r2SCAN+rVV10 predicts that tetragonal RbK2TeF [P4/mmm, no. 123] has a closest K–F contact distance of 2.64 Å, a closest Rb–F contact distance of 2.69 Å and a closest Rb–Te contact distance of 3.73 Å.
DFT-r2SCAN predicts that TaNb2MoCo2 [Fmm2] has a Co–Co nearest-neighbor distance of 2.46 Å, a closest Mo–Co contact distance of 2.58 Å, a closest Nb–Co contact distance of 2.58 Å and a closest Ta–Co contact distance of 2.59 Å.
r2SCAN+U+rVV10 predicts that CsKCoI<sub>4</sub> [P2<sub>1</sub>/m] has a closest Co–I contact distance of 2.60 Å, a closest K–I contact distance of 3.50 Å and a closest Cs–I contact distance of 3.76 Å.
DFT-r2SCAN gives Ti<sub>4</sub>Cr<sub>2</sub>Ge<sub>5</sub> [Ibam] a closest Cr–Ge contact distance of 2.50 Å, a closest Ti–Ge contact distance of 2.50 Å and a Ge–Ge nearest-neighbor distance of 2.54 Å.
DFT-r2SCAN predicts that Ti3Se3S [P63/m] has a closest Ti–S contact distance of 2.51 Å and a closest Ti–Se contact distance of 2.54 Å.
DFT-r2SCAN predicts that NbCoIrZn [F-43m] has a closest Co–Zn contact distance of 2.64 Å, a closest Nb–Co contact distance of 2.64 Å and a closest Nb–Ir contact distance of 2.64 Å.
DFT-r2SCAN gives MgZr<sub>2</sub>Zn<sub>6</sub> [P6/mmm] a Zn–Zn nearest-neighbor distance of 2.49 Å, a closest Mg–Zn contact distance of 2.95 Å and a closest Zr–Zn contact distance of 2.95 Å.
r2SCAN+rVV10 gives Cs<sub>2</sub>LiPuCl<sub>6</sub> [Fm-3m] a closest Li–Cl contact distance of 2.56 Å, a closest Pu–Cl contact distance of 2.70 Å and a closest Cs–Cl contact distance of 3.72 Å.
DFT-r2SCAN predicts that Ta2V3Al [R-3m] has a V–V nearest-neighbor distance of 2.45 Å, a closest V–Al contact distance of 2.59 Å and a closest Ta–Al contact distance of 2.88 Å.
DFT-r2SCAN gives Y<sub>2</sub>AgSi<sub>3</sub> [Imm2] a Si–Si nearest-neighbor distance of 2.30 Å, a closest Ag–Si contact distance of 2.40 Å and a closest Y–Si contact distance of 3.07 Å.
r2SCAN+rVV10 gives NaSrInI4 [Imma] a closest Na–I contact distance of 3.14 Å, a closest Sr–I contact distance of 3.21 Å and a closest In–I contact distance of 3.36 Å.
DFT-r2SCAN gives Ca<sub>2</sub>Au<sub>4</sub>ZnGe<sub>3</sub> [P-4m2] a closest Au–Ge contact distance of 2.48 Å, a closest Au–Zn contact distance of 2.59 Å and a closest Ca–Ge contact distance of 3.28 Å.
DFT-r2SCAN gives V<sub>2</sub>Pd<sub>9</sub>Au [P4/mmm] a closest V–Pd contact distance of 2.65 Å, a Pd–Pd nearest-neighbor distance of 2.72 Å and a closest Pd–Au contact distance of 2.75 Å.
DFT-r2SCAN predicts that Ca<sub>2</sub>PdZn<sub>6</sub> [P-3m1] has a Zn–Zn nearest-neighbor distance of 2.59 Å, a closest Pd–Zn contact distance of 2.63 Å and a closest Ca–Zn contact distance of 3.05 Å.
DFT-r2SCAN predicts that Y<sub>3</sub>PdZn<sub>3</sub> [Imm2] has a closest Pd–Zn contact distance of 2.53 Å, a Zn–Zn nearest-neighbor distance of 2.57 Å, a closest Y–Pd contact distance of 2.91 Å and a closest Y–Zn contact distance of 2.98 Å.
DFT-r2SCAN predicts that Ba<sub>2</sub>Cu<sub>4</sub>BiSb<sub>3</sub> [P-4m2] has a closest Cu–Sb contact distance of 2.63 Å, a closest Cu–Bi contact distance of 2.77 Å and a closest Ba–Cu contact distance of 3.47 Å.
r2SCAN+rVV10 predicts that AmTl9Po6 [I4/m] has a closest Am–Po contact distance of 3.24 Å and a closest Tl–Po contact distance of 3.28 Å.
DFT-r2SCAN gives La<sub>6</sub>Zn<sub>5</sub>In [Cmmm] a closest La–Zn contact distance of 3.21 Å and a closest La–In contact distance of 3.34 Å.
DFT-r2SCAN predicts that Cs<sub>2</sub>NaSbF<sub>6</sub> [R-3m] has a closest Sb–F contact distance of 2.20 Å, a closest Na–F contact distance of 2.21 Å and a closest Cs–F contact distance of 3.09 Å.
DFT-r2SCAN gives Ca<sub>4</sub>GaAl [F-43m] an Al–Al nearest-neighbor distance of 2.82 Å, a closest Ca–Ga contact distance of 2.97 Å and a Ca–Ca nearest-neighbor distance of 3.58 Å.
r2SCAN+rVV10 predicts that Na4PbGe2Te6 [C2] has a Ge–Ge nearest-neighbor distance of 2.45 Å, a closest Ge–Te contact distance of 2.58 Å, a closest Na–Te contact distance of 3.21 Å and a closest Pb–Te contact distance of 3.27 Å.
DFT-r2SCAN predicts that Ti<sub>5</sub>Si<sub>2</sub>Bi [I4/mcm] has a Si–Si nearest-neighbor distance of 2.48 Å, a closest Ti–Si contact distance of 2.57 Å and a closest Ti–Bi contact distance of 2.84 Å.
r2SCAN+U+rVV10 gives MnPaBr<sub>6</sub> [R-3] a closest Mn–Br contact distance of 2.69 Å and a closest Pa–Br contact distance of 2.81 Å.
DFT-r2SCAN predicts that Sr<sub>5</sub>Ca<sub>3</sub> [P4/mmm] has a closest Sr–Ca contact distance of 4.10 Å.